DFT (PBEsol) gives Al$_{3}$Fe$_{2}$Ce (#191) (remark: doubtful) a magnetic moment per atom of 0.00 μB per atom. HISS gives PdRh$_{6}$Co (#123) a density of states N(E) averaged over approximately E$_{F}$ ± 0.4 eV of 0.582 states/eV per atom, a spin polarization P close to the Fermi level of -14.66 % and a maximum local spin moment of 2.624 Bohr magnetons.